Calculations on the TiO(C6H4NO2)(OH)3²⁻ ion in water solution (distorted octahedral, singlet, ligand bound by 1 carboxyl O and 1 ring N; ligand, in any protonation state: picolinate) with ωB97M-V/SMD//B3LYP-D4 with no outer waters yield a Ti partial atomic charge (IAO) of 1.34 e, an intrinsic atomic orbital charge on the picolinate ligand of -0.73 e, an O(oxo) IAO charge of -0.84 e, an IAO group charge averaged over the hydroxide ligands of -0.59 e and a most positive IAO partial charge among the hydrogen atoms of 0.375 e.